InAsTe3 (space group P2_1/m), at 300 K | r2SCAN+rVV10 | a-axis κph within one 100 nm crystallite: 0.94 W/mK | κL ∥ b (within one 100 nm grain): 1.4 W/mK | lattice contribution to the thermal conductivity along c within one grain of size 100 nm: 0.29 W/mK
InAgGeTe4 (space group I-4), at 300 K | r2SCAN+rVV10 | a-axis κph within one 100 nm crystallite: 1.5 W/mK | κL ∥ b (within one 100 nm grain): 1.5 W/mK | lattice contribution to the thermal conductivity along c within one grain of size 100 nm: 1.1 W/mK
AgYSrSe2S (space group Cmcm), at 300 K | r2SCAN | a-axis κph within one 100 nm crystallite: 1.8 W/mK | κL ∥ b (within one 100 nm grain): 0.72 W/mK | lattice contribution to the thermal conductivity along c within one grain of size 100 nm: 1.1 W/mK
BaSrCa2Sb2O (space group I4mm), at 600 K | r2SCAN+rVV10 | a-axis κph within one 100 nm crystallite: 1.9 W/mK | κL ∥ b (within one 100 nm grain): 1.9 W/mK | lattice contribution to the thermal conductivity along c within one grain of size 100 nm: 0.59 W/mK
lithium palladium aluminum fluoride LiPdAlF6 (space group P-31c), at 600 K | r2SCAN | a-axis κph within one 100 nm crystallite: 2.7 W/mK | κL ∥ b (within one 100 nm grain): 2.7 W/mK | lattice contribution to the thermal conductivity along c within one grain of size 100 nm: 2.7 W/mK
rubidium copper manganese telluride RbCuMnTe2 (space group I-4m2), at 300 K | r2SCAN+rVV10 | a-axis κph within one 100 nm crystallite: 1.1 W/mK | κL ∥ b (within one 100 nm grain): 1.1 W/mK | lattice contribution to the thermal conductivity along c within one grain of size 100 nm: 0.52 W/mK
zinc indium telluride ZnIn2Te4 (space group I-4), at 600 K | r2SCAN+rVV10 | a-axis κph within one 100 nm crystallite: 1.2 W/mK | κL ∥ b (within one 100 nm grain): 1.2 W/mK | lattice contribution to the thermal conductivity along c within one grain of size 100 nm: 1.1 W/mK
gold fluoride AuF4 (space group Fdd2), at 300 K | r2SCAN | a-axis κph within one 100 nm crystallite: 1.1 W/mK | κL ∥ b (within one 100 nm grain): 1.3 W/mK | lattice contribution to the thermal conductivity along c within one grain of size 100 nm: 0.77 W/mK
silver nickel indium fluoride AgNiInF6 (space group P-31c), at 300 K | r2SCAN+U | a-axis κph within one 100 nm crystallite: 1.6 W/mK | κL ∥ b (within one 100 nm grain): 1.6 W/mK | lattice contribution to the thermal conductivity along c within one grain of size 100 nm: 0.85 W/mK
sodium cerium cadmium oxide Na2CeCdO4 (space group P2/m), at 300 K | r2SCAN | a-axis κph within one 100 nm crystallite: 2.5 W/mK | κL ∥ b (within one 100 nm grain): 3.5 W/mK | lattice contribution to the thermal conductivity along c within one grain of size 100 nm: 1.8 W/mK
Mn-cordierite (Al4Mn2Si5O18), at 600 K | r2SCAN+U | a-axis κph within one 100 nm crystallite: 2.3 W/mK | κL ∥ b (within one 100 nm grain): 2.2 W/mK | lattice contribution to the thermal conductivity along c within one grain of size 100 nm: 2.9 W/mK
Mn2P2S7 (space group C2), at 300 K | r2SCAN | a-axis κph within one 100 nm crystallite: 1.6 W/mK | κL ∥ b (within one 100 nm grain): 1.3 W/mK | lattice contribution to the thermal conductivity along c within one grain of size 100 nm: 1.5 W/mK
cobalt manganese selenide CoMnSe2 (space group P-4m2), at 300 K | r2SCAN+rVV10 | a-axis κph within one 100 nm crystallite: 3.8 W/mK | κL ∥ b (within one 100 nm grain): 3.8 W/mK | lattice contribution to the thermal conductivity along c within one grain of size 100 nm: 0.71 W/mK
TiNF (space group Pmmn), at 300 K | r2SCAN+rVV10 | a-axis κph within one 100 nm crystallite: 13 W/mK | κL ∥ b (within one 100 nm grain): 8.5 W/mK | lattice contribution to the thermal conductivity along c within one grain of size 100 nm: 1.5 W/mK
YAlSe3 (space group Pm), at 300 K | r2SCAN+rVV10 | a-axis κph within one 100 nm crystallite: 0.54 W/mK | κL ∥ b (within one 100 nm grain): 2.8 W/mK | lattice contribution to the thermal conductivity along c within one grain of size 100 nm: 0.68 W/mK
SnInCuS4 thiospinel (space group Imma), at 600 K | r2SCAN | a-axis κph within one 100 nm crystallite: 1.5 W/mK | κL ∥ b (within one 100 nm grain): 1.2 W/mK | lattice contribution to the thermal conductivity along c within one grain of size 100 nm: 1.3 W/mK
lithium copper tungsten oxide Li2CuW2O8 (space group P-1), at 300 K | r2SCAN | a-axis κph within one 100 nm crystallite: 3.9 W/mK | κL ∥ b (within one 100 nm grain): 3.9 W/mK | lattice contribution to the thermal conductivity along c within one grain of size 100 nm: 3.2 W/mK
yttrium scandium iridium oxide YScIrO6 (space group P-31c), at 600 K | r2SCAN | a-axis κph within one 100 nm crystallite: 2.9 W/mK | κL ∥ b (within one 100 nm grain): 2.9 W/mK | lattice contribution to the thermal conductivity along c within one grain of size 100 nm: 2.3 W/mK
zinc palladium scandium oxide ZnPdScO4 (space group C2/c), at 300 K | r2SCAN | a-axis κph within one 100 nm crystallite: 10 W/mK | κL ∥ b (within one 100 nm grain): 8.2 W/mK | lattice contribution to the thermal conductivity along c within one grain of size 100 nm: 8.3 W/mK
marcasite-type OsSb2, at 600 K | r2SCAN | a-axis κph within one 100 nm crystallite: 7.6 W/mK | κL ∥ b (within one 100 nm grain): 8.6 W/mK | lattice contribution to the thermal conductivity along c within one grain of size 100 nm: 8.0 W/mK
strontium yttrium cobalt oxide Sr3YCoO6 (space group R-3c), at 600 K | r2SCAN+U | a-axis κph within one 100 nm crystallite: 2.6 W/mK | κL ∥ b (within one 100 nm grain): 2.6 W/mK | lattice contribution to the thermal conductivity along c within one grain of size 100 nm: 4.0 W/mK
MnHf(AsO4)2 (space group I-4m2), at 300 K | r2SCAN+U | a-axis κph within one 100 nm crystallite: 4.7 W/mK | κL ∥ b (within one 100 nm grain): 4.7 W/mK | lattice contribution to the thermal conductivity along c within one grain of size 100 nm: 5.6 W/mK
magnesium cadmium zinc oxide Mg14CdZnO16 (space group Pmmm), at 600 K | r2SCAN | a-axis κph within one 100 nm crystallite: 5.6 W/mK | κL ∥ b (within one 100 nm grain): 5.0 W/mK | lattice contribution to the thermal conductivity along c within one grain of size 100 nm: 4.3 W/mK
alpha-FeNaO2, at 600 K | r2SCAN+U | a-axis κph within one 100 nm crystallite: 5.3 W/mK | κL ∥ b (within one 100 nm grain): 5.3 W/mK | lattice contribution to the thermal conductivity along c within one grain of size 100 nm: 2.6 W/mK